First-principles data

According to B3LYP-D4/C-PCM, the second transition state for cleavage of the Si–O bond in the SiO$_2$ cluster model Si(OSiH$_3$)(OH)$_2$-OSiH$_3$ by HF$_2$⁻ in water (3 further explicit waters, etchant at 1 mol/L, associative path; at this point: H transfer) (remark: the vibrations don't confirm a saddle) has a Si-O distance (bond to the leaving group) of 1.849 Å and a magnitude of the imaginary frequency of 23 cm-1.
At the B3LYP-D4/C-PCM level, the third transition state in the aqueous cleavage of the Si-O bond of Si(OSiH3)(OH)2-OSiH3 (a cluster model of SiO2) by water (helped by H3PO4) (3 further explicit waters, etchant at 1 mol/L, associative path; at this point: Si-O breaks and H transfer) shows a Si-O distance (bond to the leaving group) of 1.909 Å and a magnitude of the imaginary frequency of 585 cm-1.
According to B3LYP-D4/C-PCM, the third transition state in the aqueous cleavage of the Si-O bond of Si(OH)2-O in the ring Si(OH)2O(Si(OH)2O)3 (a cluster model of SiO2) by HF (3 further explicit waters, etchant at 1 mol/L, associative path; at this point: H transfer) has a Si-O distance (bond to the leaving group) of 1.886 Å and a magnitude of the imaginary frequency of 673 cm-1.
According to B3LYP-D4/C-PCM, the second transition state in the aqueous cleavage of the Si-O bond of Si(OH)2-O in the ring Si(OH)2O(Si(OH)2O)3 (a cluster model of SiO2) by HF with H3O⁺ (3 further explicit waters, etchant at 1 mol/L, its parts already together, associative path; at this point: H transfer) has a Si-O distance (bond to the leaving group) of 1.694 Å and a magnitude of the imaginary frequency of 425 cm-1.
According to ωB97X-D3(BJ), the gas-phase reaction SiCl3(CH2CH2CH3) + B(OH)(OSiH3)2 → SiCl2(CH2CH2CH3)(OB(OSiH3)2) + HCl (second reactant: a molecular model of boron's hydroxyl; surface modeled: silica) has a Si-O distance (new bond in the first product) of 1.63 Å, a Si-O Mayer bond order (new bond in the first product) of 1.15, a Hirshfeld charge on the Si at the reaction site in the first product of 0.44 e, a H-Cl distance (new bond in the second product) of 1.28 Å and a H-Cl Mayer bond order (new bond in the second product) of 0.99.
According to B3LYP-D4/C-PCM, the second transition state in the aqueous cleavage of the Si-O bond of Si(OH)3-OGa(OH)2(H2O) (a cluster model of a silicate of Ga) by water (helped by H3PO4) (3 further explicit waters, etchant at 1 mol/L, associative path; at this point: 2 H transfers) has a Si-O distance (bond to the leaving group) of 1.681 Å and a magnitude of the imaginary frequency of 655 cm-1.
At the B3LYP-D4/C-PCM level, the second intermediate in the aqueous cleavage of the Si-O bond of Si(NHSiH3)(OSiH3)(OH)-OSiH3 (a cluster model of silicon oxynitride) by water (3 further explicit waters, in pure water, associative path; at this point: adduct) shows a Si-O distance (bond to the leaving group) of 1.794 Å.
According to ωB97X-D3(BJ), the gas-phase encounter complex of Si(CH$_3$)$_3$(OCH$_3$) and Si(NH$_2$)(OSiH$_3$)$_3$ leading to Si(CH$_3$)$_3$(NH$_2$) and Si(OCH$_3$)(OSiH$_3$)$_3$ (singlet; second reactant: a molecular model of an amino group on oxide; surface modeled: silicon oxynitride) has a Si-O distance (bond that the reaction forms) of 3.78 Å and a Si-O Mayer bond order (bond that the reaction forms) of 0.00.
At the B3LYP-D4/C-PCM level, the reaction intermediate for Si–O bond cleavage by OH⁻ in the SiO$_2$ cluster model Si(OH)F$_2$-OSiH$_3$ in aqueous solution (3 further explicit waters, etchant at 1 mol/L, associative path; at this point: adduct) shows a Si-O distance (bond to the leaving group) of 1.665 Å.
According to B3LYP-D4/C-PCM, the third transition state in the aqueous cleavage of the Si-O bond of Si(OH)3-OH by NH3 (3 further explicit waters, etchant at 1 mol/L, associative path; at this point: Si-O breaks and H transfer) has a Si-O distance (bond to the leaving group) of 1.985 Å and a magnitude of the imaginary frequency of 804 cm-1.
At the B3LYP-D4/C-PCM level, the intermediate in the aqueous cleavage of the Si-O bond of Si(OH)3-OSi(OH)3 (a cluster model of SiO2) by two HF (3 further explicit waters, etchant at 1 mol/L, its parts already together, associative path; at this point: adduct) shows a Si-O distance (bond to the leaving group) of 1.717 Å, a Si-F distance (new bond) of 1.737 Å and an angle between the new bond and the bond to the leaving group of 178 degrees.
According to B3LYP-D4/C-PCM, the intermediate species in Si–O bond rupture via F⁻ attack on Si(OSiH$_3$)$_2$(OCH$_3$)-OSiH$_3$ (a molecular model of SiO$_2$) in aqueous medium (3 further explicit waters, etchant at 1 mol/L, associative path; at this point: adduct) has a Si-O distance (bond to the leaving group) of 1.679 Å, a Si-F distance (new bond) of 1.780 Å and an angle between the new bond and the bond to the leaving group of 88 degrees.
According to B3LYP-D4/C-PCM, intermediate 1 in the scission of the Si-O bond of SiO$_2$ (cluster model Si(OSiH$_3$)(OH)$_2$-OH) by HF in an aqueous medium (3 further explicit waters, etchant at 1 mol/L, associative path; at this point: adduct) has a Si-O distance (bond to the leaving group) of 1.690 Å, a Si-F distance (new bond) of 1.745 Å and an angle between the new bond and the bond to the leaving group of 90 degrees.
According to ωB97X-D3(BJ), gaseous SiOFBr (name: bromofluorooxosilicon) has a Si-O distance of 1.504 Å, a Si-F distance of 1.575 Å, a Si-Br distance of 2.152 Å, a Br-Si-F angle of 106 degrees, a Br-Si-O angle of 127 degrees and a F-Si-O angle of 126 degrees.
At the B3LYP-D4/C-PCM level, the third transition state in the aqueous cleavage of the Si-O bond of Si(OSiH3)3-OH (a cluster model of SiO2) by HF2⁻ with NH4⁺ (3 further explicit waters, etchant at 1 mol/L, its parts already together, associative path; at this point: Si-O breaks) shows a Si-O distance (bond to the leaving group) of 2.314 Å and a magnitude of the imaginary frequency of 119 cm-1.
At the ωB97X-D3(BJ) level, the gas-phase reaction Si(CH3)3(OCH3) + Si(OH)(NH2)3 → Si(CH3)3(OSi(NH2)3) + CH3OH (second reactant: a molecular model of a silanol on nitride; surface modeled: silicon nitride) shows a Si-O distance (reacting bond in the first reactant) of 1.66 Å, a Si-O Mayer bond order (reacting bond in the first reactant) of 1.12, a Hirshfeld charge on the Si in the first reactant of 0.43 e, a H-O distance (reacting bond in the second reactant) of 0.96 Å and a H-O Mayer bond order (reacting bond in the second reactant) of 0.94.
At the B3LYP-D4/C-PCM level, intermediate 1 in the scission of the Si-O bond of SiO$_2$ (cluster model SiF$_3$-OSiH$_3$) by HF in an aqueous medium (3 further explicit waters, etchant at 1 mol/L, associative path; at this point: adduct) shows a Si-O distance (bond to the leaving group) of 1.663 Å.
According to B3LYP-D4/C-PCM, the third transition state in the aqueous cleavage of the Si-O bond of Si(OH)3-OZr(OH)3 (a cluster model of a silicate of Zr) by HF2⁻ (3 further explicit waters, etchant at 1 mol/L, associative path; at this point: Si-O breaks) has a Si-O distance (bond to the leaving group) of 2.273 Å and a magnitude of the imaginary frequency of 158 cm-1.
According to B3LYP-D4/C-PCM, the second transition state for NH$_3$-assisted hydrolysis of the Si–O bond in the SiO$_2$ cluster model Si(OSiH$_3$)F$_2$-OSiH$_3$ in aqueous solution (3 further explicit waters, etchant at 1 mol/L, associative path; at this point: Si-O breaks) has a Si-O distance (bond to the leaving group) of 2.405 Å and a magnitude of the imaginary frequency of 84 cm-1.
According to B3LYP-D4/C-PCM, the second transition state in the aqueous cleavage of the Si-O bond of SiF2-O in the ring SiF2O(SiH2O)3 (a cluster model of SiO2) by HF (3 further explicit waters, etchant at 1 mol/L, associative path; at this point: Si-O forms) has a Si-O distance (bond to the leaving group) of 1.672 Å, a magnitude of the imaginary frequency of 86 cm-1, a Si-O distance (forming bond) of 3.010 Å and an angle between the forming bond and the bond to the leaving group of 178 degrees.
At the ωB97X-D3(BJ) level, the gas-phase reaction Si(OCH3)3(CH2CH2CH3) + cyclo[OSiH2OSiH2] → Si(OCH3)2(CH2CH2CH3)(OSiH2OSiH2OCH3) (second reactant: a molecular model of a siloxane ring of two Si; surface modeled: silica) shows a Si-O distance (broken bond, in the product) of 3.49 Å, a Si-O Mayer bond order (broken bond, in the product) of 0.00, a Si-O distance (new bond in the product) of 1.64 Å, a Hirshfeld charge on the less positive Si at the reaction site in the product of 0.46 e and a Hirshfeld charge on the more positive Si at the reaction site in the product of 0.52 e.
At the B3LYP-D4/C-PCM level, the first transition state in the aqueous cleavage of the Si-O bond of Si(OH)3-OB(OH)2 (a cluster model of borosilicate glass) by acid hydrolysis with H3O⁺ (3 further explicit waters, etchant at 1 mol/L, associative path; at this point: Si-O forms and H transfer) shows a Si-O distance (bond to the leaving group) of 1.817 Å, a magnitude of the imaginary frequency of 554 cm-1, a Si-O distance (forming bond) of 1.970 Å and an angle between the forming bond and the bond to the leaving group of 179 degrees.
According to ωB97X-D3(BJ), the reactant complex (RC) of CH$_3$C(O)OH(g) + cyclo[NHSiH$_2$NHSiH$_2$](g) → CH$_3$C(O)OSiH$_2$NHSiH$_2$NH$_2$(g) (singlet; second reactant: a molecular model of a silazane ring of two Si; surface modeled: silicon nitride) has a Si-O distance (bond that the reaction forms) of 2.73 Å and a Si-O Mayer bond order (bond that the reaction forms) of 0.09.
According to B3LYP-D4/C-PCM, the fifth transition state in the aqueous cleavage of the Si-O bond of SiF3-OB(OH)2 (a cluster model of borosilicate glass) by H3PO4 (3 further explicit waters, etchant at 1 mol/L, associative path; at this point: Si-O breaks and H transfer) has a Si-O distance (bond to the leaving group) of 2.668 Å and a magnitude of the imaginary frequency of 38 cm-1.
According to B3LYP-D4/C-PCM, the second transition state in the aqueous cleavage of the Si-O bond of Si(OH)2F-OSi(OH)3 (a cluster model of SiO2) by HF with H3O⁺ (3 further explicit waters, etchant at 1 mol/L, its parts already together, associative path; at this point: H transfer) has a Si-O distance (bond to the leaving group) of 1.856 Å and a magnitude of the imaginary frequency of 474 cm-1.
At the ωB97X-D3(BJ) level, the reactant complex of the gas-phase reaction Si(CH3)3(OCH3) + Si(O)(OSiH3)2 → Si(CH3)3(OSi(OCH3)(OSiH3)2) (singlet; second reactant: a molecular model of a silanone, which is an Si=O; surface modeled: silica) shows a Si-O distance (bond that the reaction breaks) of 1.77 Å, a Si-O Mayer bond order (bond that the reaction breaks) of 0.73, a Si-O distance (shorter bond that the reaction forms) of 1.80 Å, a Si-O Mayer bond order (shorter bond that the reaction forms) of 0.64, a Si-O distance (longer bond that the reaction forms) of 2.94 Å and a Si-O Mayer bond order (longer bond that the reaction forms) of 0.07.
According to ωB97X-D3(BJ), the reactant complex of the gas-phase reaction Al(CH3CH(CH3)O)(CH3)2 + SiCl(OSiH3)3 → Al(CH3)2Cl + Si(OSiH3)3(OCH(CH3)2) (singlet; second reactant: a molecular model of a chloride; surface modeled: silica) has a Si-O distance (bond that the reaction forms) of 1.82 Å and a Si-O Mayer bond order (bond that the reaction forms) of 0.76.
According to B3LYP-D4/C-PCM, the second intermediate in the aqueous cleavage of the Si-O bond of Si(OH)3-OSiH3 (a cluster model of SiO2) by H2PO4⁻ (3 further explicit waters, etchant at 1 mol/L, associative path; at this point: adduct) has a Si-O distance (bond to the leaving group) of 1.992 Å.
According to B3LYP-D4/C-PCM, the first transition state in the aqueous cleavage of the Si-O bond of Si(OH)3-OSi(OH)3 (a cluster model of SiO2) by HF2⁻ with NH4⁺ (3 further explicit waters, etchant at 1 mol/L, its parts already together, associative path; at this point: Si-F forms) has a Si-O distance (bond to the leaving group) of 1.650 Å, a magnitude of the imaginary frequency of 146 cm-1, a Si-F distance (forming bond) of 2.221 Å and an angle between the forming bond and the bond to the leaving group of 179 degrees.
According to B3LYP-D4/C-PCM, the first transition state in the aqueous cleavage of the Si-O bond of Si(OSiH3)F2-OSiH3 (a cluster model of SiO2) by HF with HCl (3 further explicit waters, etchant at 1 mol/L, its parts already together, associative path; at this point: Si-F forms and H transfer) has a Si-O distance (bond to the leaving group) of 1.615 Å, a magnitude of the imaginary frequency of 169 cm-1, a Si-F distance (forming bond) of 2.184 Å and an angle between the forming bond and the bond to the leaving group of 82 degrees.
At the B3LYP-D4/C-PCM level, the fifth transition state in the aqueous cleavage of the Si-O bond of SiF3-OB(OH)3⁻ (a cluster model of borosilicate glass) by HF with H3O⁺ (3 further explicit waters, etchant at 1 mol/L, its parts already together, associative path; at this point: Si-O breaks) shows a Si-O distance (bond to the leaving group) of 2.825 Å and a magnitude of the imaginary frequency of 93 cm-1.
According to B3LYP-D4/C-PCM, the first transition state in the aqueous cleavage of the Si-O bond of Si(OSiH3)(OH)2-OSiH3 (a cluster model of SiO2) by HF (no further explicit waters, etchant at 1 mol/L, associative path; at this point: Si-F forms and H transfer) has a Si-O distance (bond to the leaving group) of 1.629 Å, a magnitude of the imaginary frequency of 320 cm-1, a Si-F distance (forming bond) of 2.239 Å and an angle between the forming bond and the bond to the leaving group of 166 degrees.